Task: estimate the HSEsol result for scandium mononitride (ScN) (P6_3/mmc) (initial structure: NiAs type).
Answer: computed electronic band gap 0.99 eV
Experiment gives ScN (Fm-3m) a band gap of 0.9 eV.

Task: estimate the PBEsol result for Mg2CuZnO4 (Amm2).
Answer: magnetic moment per atom 0.12 Bohr magnetons per atom

Task: estimate the LDA result for Sn2BiTaO6 (Pmm2).
Answer: me* 0.60 m₀

Task: estimate the LDA result for Ru3Cu4Al3 (Pm) (at 10 GPa).
Answer: density of electronic states g(E) within roughly 0.2 eV on either side of the Fermi level 0.502 states/eV per atom

Q: What does PBE give for Fe2Co3Pt3 (P-4m2) (ε_biax = +1.6% in the (001) plane)?
A: The strain along the (001) plane normal is -1.874 %.

Q: What does vdW-DF-C09 give for SrSnZr2O6 (P4/mmm)?
A: The computed smallest direct gap is 2.823 eV.

Task: estimate the PBE+D3(BJ) result for Sb3Ga2PAs4 (R3m) (remark: doubtful: the cells may differ in a second way, such as a distortion that only some of them made, so their differences needn't come from the stated change).
Answer: volume per atom 24.0 Å³ per atom

Q: What does SevenNet-l3i5 (machine-learned potential) give for MgZnO2 (P-4m2) (ε_biax = +2% in the (001) plane)?
A: The energy relative to the unstrained structure is 2.751 meV atom⁻¹ and the mean in-plane normal stress in the tension-positive convention is 1.732 GPa.

Q: What does PET-OMat-S (machine-learned potential) give for Pb5STe4 (I4/mmm) (at 1 GPa)?
A: The volume per atom is 33.1 Å³ per atom.

Q: What does PET-OMat-S (machine-learned potential) give for Zn2SeTe (P3m1)?
A: The volume per atom is 26.6 Å³ per atom.

Task: estimate the LDA result for ScTaCl8 (P2) (+2% biaxial strain in the (001) plane, other dimensions held) (remark: doubtful: it includes the strain energy of another functional's geometry).
Answer: energy relative to the unstrained structure 9.922 meV atom⁻¹

Task: estimate the r2SCAN result for ZnInAlO4 (Imma).
Answer: hole effective mass (harmonic mean over directions) 1.363 m₀

Task: estimate the r2SCAN result for a sheet of titanium dibromide (TiBr2) (uniaxially strained by +2.4% along a shortest lattice vector).
Answer: valence band maximum below the vacuum level 4.54 eV

Q: What does PBE give for wurtzite gallium antimonide?
A: The density is 5.296 g cm⁻³, the mean NN distance is 2.688 Å, the a-axis length is 4.381 Å, the lattice parameter c is 7.224 Å and the mean distance d_avg of the 4 nearest atoms from the Sb site is 2.691 Å.
As measured, GaSb (F-43m) has a density of 5.6 g/cm³.

Q: What does GFN1-xTB (tight binding) give for WMoS3Se (P3m1) (ε_biax = +1.6% in the (0001) plane) (remark: doubtful: it relaxed to a cell whose proportions differ from the given one's by over 8%)?
A: The energy relative to the unstrained structure is 5.594 meV atom⁻¹ and the mean in-plane normal stress in the tension-positive convention is 3.080 GPa.

Q: What does r2SCAN+D4 give for Cu2InAlO5 (P6_3/mmc)?
A: The magnetic moment per atom is 0.22 Bohr magnetons per atom.

Q: What does SevenNet-l3i5 (machine-learned potential) give for Ag2Ga2SeS3 (P1) (ε_biax = +2.4% in the (001) plane) (remark: doubtful)?
A: The energy relative to the unstrained structure is 5.886 meV atom⁻¹ and the mean in-plane normal stress in the tension-positive convention is 1.655 GPa.

Task: estimate the PET-OMat-S (machine-learned potential) result for Sn3Ge3Si2 (P3m1).
Answer: stiffness matrix element C44 24.92 GPa, polycrystalline Poisson's ratio ν (Hill average) 0.263, theoretical Vickers hardness (Hv, empirical model) 4.169 GPa, isotropic aggregate VP 4.229 km/s, transverse sound velocity vt of the polycrystalline aggregate 2.400 km/s and Debye temperature from elastic constants 263.9 K

Q: What does PBEsol give for GeO2 (Pa-3) (at 12 GPa)?
A: The a-axis length is 4.645 Å, the density is 6.934 g cm⁻³, the mean NN distance is 1.898 Å, the minimum distance from Ge to its nearest neighbors is 1.898 Å, the longest Ge–X distance (X = first-shell neighbor) is 1.898 Å and the ΔV/V is -4.131 %.
Experimentally, GeO2 (phase not stated) at ambient pressure has a density of 4.25 g/cm³.

Task: estimate the PBEsol result for B1 barium selenide.
Answer: low-frequency dielectric constant 13.7
Experimentally, it has a static permittivity of 10.7.

Task: estimate the PBE result for NiCu3 (R-3m) (ε_biax = +1% in the (0001) plane).
Answer: density of electronic states g(E) within roughly 0.2 eV on either side of the Fermi level 0.543 states/eV per atom, mean Fermi speed 5.231 10⁵ m/s and energy relative to the unstrained structure 1.460 meV atom⁻¹

Q: What does MACE-MPA-0+D3(BJ) (machine-learned potential) give for marcasite-type ruthenium diphosphide (Pnnm) (uniaxial [100] strain of +3%, laterally clamped) (remark: without LO-TO splitting)?
A: The ω_max(Γ) is 413 cm-1.

Q: What does PBE give for ZrTi3Si4 (Cc) (ε_biax = -0.75% in the (001) plane)?
A: The longest Ti–X distance (X = first-shell neighbor) is 2.862 Å and the strain along the (001) plane normal is 0.373 %.

Task: estimate the PBE result for Mg2CdZnS4 (I-42m) (ε_biax = +1.2% in the (001) plane).
Answer: lowest optical phonon frequency at Γ (imaginary shown as negative) 76.59 cm-1, relative permittivity εr (electronic contribution, averaged over directions) 4.938, mean long-wavelength refractive index 2.222 and extraordinary minus ordinary refractive index -0.048